DFT results

At the derived from HSE06, and from the study of self-trapping (r2SCAN, with the carrier's self-interaction removed) level, NaSrSbO4 (space group P21/c) shows a calculated bandgap minus the depth of the self-trapped hole (STH) level of 2.13 eV.
At the derived from HSE06, and from the study of self-trapping (r2SCAN, with the carrier's self-interaction removed) level, Pb$_{2}$Si$_{15}$O$_{32}$ (space group P1) shows a calculated bandgap minus the depth of the self-trapped hole (STH) level of 2.99 eV.
At the derived from HSE06, and from the study of self-trapping (r2SCAN+rVV10, with the carrier's self-interaction removed) level, Rb$_{2}$GeCl$_{4}$ (space group P2$_{1}$2$_{1}$2) shows a calculated bandgap minus the depth of the self-trapped hole (STH) level of 1.87 eV.
According to derived from HSE06, and from the study of self-trapping (r2SCAN+rVV10, with the carrier's self-interaction removed), LiTcO$_{2}$F$_{4}$ (space group P$\bar{4}$2$_{1}$m) has a calculated bandgap minus the depth of the self-trapped hole (STH) level of 1.24 eV.
At the derived from HSE06, and from the study of self-trapping (r2SCAN, with the carrier's self-interaction removed) level, NaCaSbO$_{4}$ (space group P4$_{1}$22) shows a calculated bandgap minus the depth of the self-trapped hole (STH) level of 2.22 eV.
At the derived from HSE06, and from the study of self-trapping (r2SCAN, with the carrier's self-interaction removed) level, Ca12Te4O25 (space group P1) shows a calculated bandgap minus the depth of the self-trapped hole (STH) level of 2.09 eV.
At the derived from HSE06, and from the study of self-trapping (r2SCAN, with the carrier's self-interaction removed) level, Ca$_{7}$Pb$_{2}$Ge$_{7}$F$_{48}$ (space group R3) shows a calculated bandgap minus the depth of the self-trapped hole (STH) level of 0.48 eV.
According to derived from HSE06, and from the study of self-trapping (r2SCAN, with the carrier's self-interaction removed), Li$_{3}$Cu(SO$_{4}$)$_{2}$·2H$_{2}$O (space group P1) has a calculated bandgap minus the depth of the self-trapped hole (STH) level of 2.12 eV.
At the derived from HSE06, and from the study of self-trapping (r2SCAN+rVV10, with the carrier's self-interaction removed) level, TcO3F (space group P21/c) shows a calculated bandgap minus the depth of the self-trapped hole (STH) level of 2.41 eV.
At the derived from HSE06, and from the study of self-trapping (r2SCAN, with the carrier's self-interaction removed) level, Na$_{6}$Ca$_{4}$(O$_{2}$)(SO$_{4}$)$_{6}$ (space group P1) shows a calculated bandgap minus the depth of the self-trapped hole (STH) level of 1.77 eV.
At the derived from HSE06, and from the study of self-trapping (r2SCAN+rVV10, with the carrier's self-interaction removed) level, NaMg$_{23}$ON$_{7}$F$_{24}$ (space group P4mm) shows a calculated bandgap minus the depth of the self-trapped hole (STH) level of 2.34 eV.
At the derived from HSE06, and from the study of self-trapping (r2SCAN+rVV10, with the carrier's self-interaction removed) level, β-cadmium oxalate shows a calculated bandgap minus the depth of the self-trapped hole (STH) level of 2.72 eV.
At the derived from HSE06, and from the study of self-trapping (r2SCAN, with the carrier's self-interaction removed) level, Cs$_{2}$TeBrClF$_{4}$ (space group P$\bar{1}$) shows a calculated bandgap minus the depth of the self-trapped hole (STH) level of 2.08 eV.
According to derived from HSE06, and from the study of self-trapping (r2SCAN, with the carrier's self-interaction removed), LiLa$_{4}$AlO$_{8}$ (space group Cmmm) has a calculated bandgap minus the depth of the self-trapped hole (STH) level of 2.05 eV.
According to derived from HSE06, and from the study of self-trapping (r2SCAN, with the carrier's self-interaction removed), Cs$_{2}$CaGeCl$_{6}$ (space group Fm$\bar{3}$m) has a calculated bandgap minus the depth of the self-trapped hole (STH) level of 2.53 eV.
According to derived from HSE06, and from the study of self-trapping (r2SCAN+rVV10, with the carrier's self-interaction removed), cesium sodium bismuth chloride (space group Fm$\bar{3}$m) has a calculated bandgap minus the depth of the self-trapped hole (STH) level of 3.23 eV.